{"compound": "bare W(110) slab", "system": "reaction HfCp2Me2 → Hf(C5H5)2Me* + Me* (HfCp2Me2 = bis(cyclopentadienyl)dimethylhafnium) at a full inhibitor layer of ethanol (bound by EtOH → C2H5O* + ½ H2; 6.7 per nm²), 1.48 nm² cell, gas at 10 Pa", "method": "transition-state theory on rev-vdW-DF2//r²SCAN+rVV10", "remark": "not checked against measurements; a product has no bond to the surface, and might desorb; its electronic state is in doubt; the inhibitors move aside, over an unknown barrier; with estimated vibrations", "log10 of the net rate per site in s⁻¹ at 150 °C, for this reaction in the absence of competing ones": -40.0, "log10 of the net rate per site in s⁻¹ at 250 °C, for this reaction in the absence of competing ones": -33.1, "log10 of the net rate per site in s⁻¹ at 350 °C, for this reaction in the absence of competing ones": -28.4}
{"compound": "bare Ru(0001) slab", "system": "reaction [C5H6O2]H* + Hf(NEtMe)4 → [C5H6O2]Hf(NEtMe)3* + HNEtMe (Hf(NEtMe)4 = tetrakis(ethylmethylamido)hafnium) at a full inhibitor layer of acetylacetone (enol) (bound by Hacac → C5H7O2* + ½ H2; 2.5 per nm²), 1.57 nm² cell, gas at 10 Pa", "method": "transition-state theory on r²SCAN+rVV10", "remark": "not checked against measurements; the top may be a constrained point on the way into the layer; with estimated vibrations", "log10 of the net rate per site in s⁻¹ at 150 °C, for this reaction in the absence of competing ones": -0.8, "log10 of the net rate per site in s⁻¹ at 250 °C, for this reaction in the absence of competing ones": -2.0, "log10 of the net rate per site in s⁻¹ at 350 °C, for this reaction in the absence of competing ones": -2.7}
{"compound": "a-Si₃N₄ with 4.3 NH₂/nm² and 4.3 NH/nm²", "system": "reaction [C5H7O2]* + WF6 → F* + [C5H7O2]WF5 at a full inhibitor layer of acetylacetone (enol) (bound by Hacac + NH2* → C5H7O2* + NH3; 3.4 per nm²), less one molecule per cell,, 1.16 nm² cell, gas at 10 Pa", "method": "transition-state theory on HSE06-D3(BJ)//r²SCAN+rVV10", "remark": "not checked against measurements; from a constrained structure, not a true saddle; its edge-sharing tetrahedra may be unusually reactive; one patch of a glass that a learned potential made; the slab has a lower form; with estimated vibrations", "log10 of the net rate per site in s⁻¹ at 250 °C, for this reaction in the absence of competing ones": -22.0, "log10 of the net rate per site in s⁻¹ at 400 °C, for this reaction in the absence of competing ones": -16.9, "log10 of the net rate per site in s⁻¹ at 550 °C, for this reaction in the absence of competing ones": -13.6}
{"compound": "amorphous HfO₂ surface with an OH density of 6.7 nm⁻²", "system": "reaction MoO2Cl2 → MoO2Cl* + Cl* at a full inhibitor layer of (dimethylamino)trimethylsilane (bound by SiMe3(NMe2) + H* → SiC3H9* + C2H7N; 2.5 per nm²), 1.19 nm² cell, gas at 10 Pa", "method": "transition-state theory on rev-vdW-DF2//r²SCAN+rVV10", "remark": "not checked against measurements; in the adsorbed product the ligand only bridges to the surface; one patch of a glass that a learned potential made; the product can fall back, so it assumes a further step that takes 1 s; with estimated vibrations", "log10 of the net rate per site in s⁻¹ at 250 °C, for this reaction in the absence of competing ones": -13.3, "log10 of the net rate per site in s⁻¹ at 400 °C, for this reaction in the absence of competing ones": -13.4, "log10 of the net rate per site in s⁻¹ at 550 °C, for this reaction in the absence of competing ones": -13.4}
{"compound": "amorphous Al₂O₃ surface with an OH density of 7.2 nm⁻²", "system": "reaction O-H* + hexyne → O-(hexyne·H)* (hexyne = 3-hexyne), 1.11 nm² cell, gas at 10 Pa", "method": "transition-state theory on optB88-vdW//r²SCAN+rVV10", "remark": "r2SCAN+rVV10 missed its lab check on sticking probabilities; a lower path may exist; includes a surface proton's move; one patch of a glass that a learned potential made; the product can fall back, so it assumes a further step that takes 1 s; the slab has a lower form", "log10 of the net rate per site in s⁻¹ at 150 °C, for this reaction in the absence of competing ones": -10.3, "log10 of the net rate per site in s⁻¹ at 250 °C, for this reaction in the absence of competing ones": -9.2, "log10 of the net rate per site in s⁻¹ at 350 °C, for this reaction in the absence of competing ones": -10.0, "log10 of the net rate per site in s⁻¹ at 450 °C, for this reaction in the absence of competing ones": -10.7}
{"compound": "amorphous SiO₂ surface with an OH density of 4.1 nm⁻²", "system": "reaction O-H* + MoCl5 → O-MoCl4* + HCl at a full inhibitor layer of 1,3-dimethylimidazol-2-ylidene (bound by IMe + H* → C5H9N2*; 0.7 per nm²), 1.45 nm² cell, gas at 10 Pa", "method": "transition-state theory on HSE06-D3(BJ)//r²SCAN+rVV10", "remark": "not checked against measurements; one patch of a glass that a learned potential made; the slab has a lower form; with estimated vibrations", "log10 of the net rate per site in s⁻¹ at 250 °C, for this reaction in the absence of competing ones": -6.3, "log10 of the net rate per site in s⁻¹ at 400 °C, for this reaction in the absence of competing ones": -1.9, "log10 of the net rate per site in s⁻¹ at 550 °C, for this reaction in the absence of competing ones": 0.7}
{"compound": "clean TiN (100) facet", "system": "reaction WCl5 → WCl4* + Cl* at a full inhibitor layer of acetylacetone (enol) (bound by Hacac → C5H7O2* + ½ H2; 3.4 per nm²), 1.78 nm² cell, gas at 10 Pa", "method": "transition-state theory on rev-vdW-DF2//r²SCAN+rVV10", "remark": "not checked against measurements; each molecule is taken to wait as the bound ion; the adsorbed precursor is ionized, so this holds only at about one per cell; the product can fall back, so it assumes a further step that takes 1 s; with estimated vibrations", "log10 of the net rate per site in s⁻¹ at 250 °C, for this reaction in the absence of competing ones": -12.0, "log10 of the net rate per site in s⁻¹ at 400 °C, for this reaction in the absence of competing ones": -12.6, "log10 of the net rate per site in s⁻¹ at 550 °C, for this reaction in the absence of competing ones": -13.0}
{"compound": "hydroxylated m-ZrO₂(-111), bridging OH coverage 4.5 nm⁻²", "system": "reaction HfCl4 → HfCl3* + Cl*, 1.33 nm² cell, gas at 10 Pa", "method": "transition-state theory on rev-vdW-DF2//r²SCAN+rVV10", "remark": "this method missed its lab check on sticking probabilities; an unconfirmed saddle; includes a rearrangement of the surface; the product can fall back, so it assumes a further step that takes 1 s; the product is barely a minimum; the saddle may be that of another motion; with estimated vibrations", "log10 of the net rate per site in s⁻¹ at 150 °C, for this reaction in the absence of competing ones": -15.2, "log10 of the net rate per site in s⁻¹ at 250 °C, for this reaction in the absence of competing ones": -12.3, "log10 of the net rate per site in s⁻¹ at 350 °C, for this reaction in the absence of competing ones": -10.3, "log10 of the net rate per site in s⁻¹ at 450 °C, for this reaction in the absence of competing ones": -8.8}